Calculated properties

Formula; Space group; Case; Theory; Length of the most stretched Si–C bond at 15% tensile strain [Å]; Length of the most stretched Si–C bond at 16.8% tensile strain [Å]; Length of the most stretched Si–C bond at 18% tensile strain [Å]; Length of the most stretched Si–C bond at 19.5% tensile strain [Å]; Length of the most stretched Si–C bond at 21% tensile strain [Å]
SiC; P6_3mc, hexagonal; polytype 4H, laterally constrained uniaxial deformation normal to (10-10); r2SCAN; 2.154; 2.213; 2.262; 2.320; 2.413